r²SCAN+rVV10//rev-vdW-DF2 gives Si2H6 adsorbed on Si-terminated PtSi(011) (axes b < a < c) precovered with 4.4 PF3 per nm² (1.58 nm² surface supercell) (remark: the same calculation in rev-vdW-DF2 missed its lab check on clean surfaces; the layer rearranges into a lower form than its reference; the search may have missed a lower arrangement of the layer) an adsorption energy E_ads (negative = bound) of -0.26 eV and an adsorption energy penalty vs. the clean surface (positive = weaker binding) of 0.11 eV.
rev-vdW-DF2 gives AlH(N(CH3)2)2 on the Al/Ru-terminated RuAl(110) surface (remark: this method missed its lab check) an adsorption energy E_ads (negative = bound) of -3.48 eV and an E_form using solid Al and CH4, NH3 and H2 gases as references of 0.17 eV.